Calculations on a nearest-neighbor Al_{Sn}–Al_{Sn} pair in rutile SnO2 (#136) (charge 0, spin 1, about C1 symmetry, nucleus: Sn with 6 O at 2.06 to 2.10 Å, 3.54 Å from the atom with the most spin) with PBEsol on HSE06 geometries (remark: not a gapped ground state in this method; the isotropic part lacks core polarization) yield a ¹¹⁹Sn isotropic hyperfine parameter of 32.9 MHz and an A_dip(¹¹⁹Sn) (A∥ = A_iso + 2A_dip) of -0.32 MHz.